With DFT-PBEsol, we obtain for the (001) facet of Nb2Ni7 (C2/m) (11.7 Å thick film) a calculated band gap of 0.00 eV. With DFT-PBEsol, we obtain for the (100) facet of CeCo2Ge2 (I4/mmm) (4.0 Å thick film) (remark: doubtful) a net moment of 0.00 μB per atom.